When ordered Hg0.5Zn0.5Se (No. 33) is calculated with r²SCAN and r²SCAN+rVV10, the highest infrared-active longitudinal optical mode frequency is 234 cm⁻¹.
We ran r2SCAN on InCu2BSe4 (No. 82) and found that its highest infrared-active longitudinal optical mode frequency is 531 cm⁻¹.
When the rubidium indium sulfide RbInS2 (No. 140) is calculated with r²SCAN and r²SCAN+rVV10, the highest infrared-active longitudinal optical mode frequency is 326 cm⁻¹.
We ran r²SCAN and r²SCAN+rVV10 on SrBr2·6H2O (No. 150) and found that its highest infrared-active longitudinal optical mode frequency is 3666 cm⁻¹.